First-principles data

r2SCAN meta-GGA predicts that the (111) facet of cobalt aluminide (CoAl) [Pm3̄m] (Al atom 2.36 Å below the topmost atom on the Co-terminated side of a relaxed 16.3 Å thick (1×1) slab, other side Al-terminated, cleaved between planes 0.81 Å apart) (remark: r2SCAN probably overstates the clean faces' magnetism) has a z − z_bulk (z along the outward surface normal) of -0.04 Å, a lateral atomic relaxation from the bulk-truncated position of 0.00 Å, a Bader effective charge Q of 2.02 e, a shortest Al-Co interatomic distance of 2.363 Å and a site-resolved magnetic moment of 0.00 μB.
PBEsol on r²SCAN geometries predicts that tantalum vacancy defect in the amorphous phase of Ta₄₀W₃₅Si₂₅ (mean value over the sites sampled) (remark: not checked against measurements; a learned potential made the glass; only 2 sites gave a value; sites were chosen for an easy hop of the host's atom) has a formation energy under Ta-rich conditions (μ_Ta set to bulk Ta) of 2.85 eV.
r²SCAN+rVV10//rev-vdW-DF2 gives the (110) surface of IrAl [Pm-3m] (remark: not checked against measurements) a workfunction of 5.14 eV.
r2SCAN meta-GGA gives slip by 1/2[1-10] on (111) in InAs [F-43m] (in the glide set) (remark: not checked against measurements) a γ_usf with in-plane atomic positions held fixed and relaxation along the plane normal of 2829 mJ/m², a normalized displacement at the GSFE curve maximum, with atoms relaxed only normal to the fault plane of 0.5 and a peak restoring shear stress from the GSFE curve, normal-only relaxation of 25.55 GPa.
HSE06 hybrid DFT gives Si on N's site next to a vacancy of N in β-Si3N4 [P63/m] (on the N site with 3 Si neighbours at a mean 1.73 Å and the N site with 3 Si neighbours at a mean 1.74 Å, net spin 1 μB at charge +1 and 0 μB at charge 0, in a metastable form at charge +1) (remark: such energies were too low in their lab check) a vertical emission energy for radiative electron capture at charge state +1 of 3.35 eV, a vertical photoionisation energy for electron release from charge state 0 of 5.14 eV, an Eem for hole capture at q = 0 (vertical, if radiative) of 0.62 eV and a vertical absorption energy for exciting a valence band electron to the defect at charge +1 of 2.42 eV.
B2GP-PLYP-D3(BJ)//ωB97X-D3(BJ) gives gas-phase InFCl fragmenting into InCl and atomic fluorine (remark: not checked against measurements) a bond strength (BDE, 0 K) of 2.60 eV.
detailed balance with unit sticking on optB88-vdW//rev-vdW-DF2 gives SiClF3 adsorbed on Mo/Si-terminated tetragonal MoSi2(110) (remark: the same calculation in rev-vdW-DF2 missed its lab check on binding energies) a common logarithm of the desorption rate coefficient k_des in s⁻¹ at 200 °C of 10.9, a common logarithm of the desorption rate coefficient k_des in s⁻¹ at 300 °C of 11.7 and a common logarithm of the desorption rate coefficient k_des in s⁻¹ at 400 °C of 12.2.
r²SCAN+rVV10 gives one Kr atom on free-standing graphene with a six-atom hole (one ring) (physically adsorbed) a size of the largest atomic moment that opposes the main one (in its PAW sphere) of 0.58 μB and a size of the largest atomic moment (in its PAW sphere) of 0.58 μB.